formula & space group & case & functional & remark & energy of formation [eV] \\
\hline
alpha-NaAlO2 & R-3m & neutral O vacancy, under +1.2% of biaxial strain in the (0001) plane (on the ordered crystal's own axes), 28-atom cell, from the pure elements & PBE & - & 6.5 \\
Al & Fm-3m & neutral H interstitial, 27-atom cell, from the pure elements & PBE+D3(BJ) & doubtful: it includes the strain energy of another functional's geometry & 0.7 \\
Cs2SnI6 & Fm-3m & neutral Sn interstitial, 36-atom cell, from the pure elements & SevenNet-0 (machine-learned potential) & - & -1.1 \\
Co$_4$GeSi$_3$ & No. 146 & neutral H interstitial ($\mathrm{H_{i}}$), 32-atom simulation cell, with respect to the elemental phases & PET-OMAD-S (machine-learned potential) & - & 0.7 \\
Mg$_2$SnSiN$_4$ & No. 82 & neutral Si self-interstitial ($\mathrm{Si_{i}}$), 32-atom simulation cell, with respect to the elemental phases & PET-OMat-S (machine-learned potential) & - & 4.2 \\
carborundum & No. 119 & neutral Li interstitial ($\mathrm{Li_{i}}$), +1% biaxial (001) strain, 32-atom supercell, Si-rich conditions & WC & doubtful: it includes the strain energy of another functional's geometry & 1.7 \\
InGaS$_3$ & No. 155 & neutral antisite Ga on the In sublattice ($\mathrm{Ga_{In}}$), 30-atom simulation cell, with respect to the elemental phases & PBEsol & - & 0.0 \\
Sn$_2$GeSi$_3$N$_8$ & No. 6 & neutral N monovacancy ($\mathrm{V_{N}}$) (site 7 of 8), 28-atom simulation cell, with respect to the elemental phases & rSCAN & doubtful: it includes the strain energy of another functional's geometry & 1.8 \\
TiTaAl$_4$ & No. 38 & neutral Al monovacancy ($\mathrm{V_{Al}}$) (site 2 of 4), 36-atom simulation cell, with respect to the elemental phases & PBE & - & 1.6 \\
Li3AlGa2S3Se3 & Cm & neutral Al interstitial, 36-atom cell, from the pure elements & LDA & doubtful: it includes the strain energy of another functional's geometry & 0.0 \\
γ-titanium monoaluminide & No. 123 & neutral antisite Ti on the Al sublattice ($\mathrm{Ti_{Al}}$), 32-atom supercell, Ti-rich conditions & PBE & - & 0.2 \\
2H-molybdenum(IV) sulfide & No. 194 & neutral Mo monovacancy ($\mathrm{V_{Mo}}$), 24-atom supercell, S-rich conditions & r²SCAN+rVV10 & doubtful: it includes the strain energy of another functional's geometry & 3.9 \\